Simulation summary

DFT (PBEsol) gives the (101) surface of MnFe (P4/mmm) (11.9 Å film) (remark: doubtful) a surface energy γ of 2.97 J/m².